Calculated properties

## Si(100)-(2×1):H with one H on each dimer atom, etch step (*Si)SiCl3 → *SiCl + SiCl2(g) (SiCl2 leaving; once the site has reacted with 2 HCl), 1.18 nm^2 surface supercell
RPBE//r2SCAN+rVV10 results
remark: r2SCAN+rVV10 missed its lab check on barriers
forward activation energy: 1.49 eV
activation energy of the reverse reaction, measured from the adsorbed products: 0.60 eV
effective barrier including desorption, defined as the largest rise from any state to a later state: 1.49 eV